Formula	Space group	Method	Result
C4H8CuF2N2O2	P2_1/c	r²SCAN+rVV10	square root of the per-axis mean-square displacement (MSD) of N at 0 K 0.073 Å; square root of the per-axis mean-square displacement (MSD) of H at 0 K 0.138 Å; square root of the per-axis mean-square displacement (MSD) of Cu at 0 K 0.049 Å; square root of the per-axis mean-square displacement (MSD) of C at 0 K 0.074 Å; square root of the per-axis mean-square displacement (MSD) of O at 0 K 0.069 Å; square root of the per-axis mean-square displacement (MSD) of F at 0 K 0.073 Å
CaMg30VO32	P4/mmm	r²SCAN+U	square root of the per-axis mean-square displacement (MSD) of Ca at 0 K 0.039 Å; square root of the per-axis mean-square displacement (MSD) of Mg at 0 K 0.047 Å; square root of the per-axis mean-square displacement (MSD) of V at 0 K 0.036 Å; square root of the per-axis mean-square displacement (MSD) of O at 0 K 0.051 Å